Sb4CuNiC2S4 (space group Cm) by DFT-PBEsol → mean distance from Cu to its 4 nearest neighbours 2.235 Å, mean distance from Ni to its 4 nearest neighbours 2.150 Å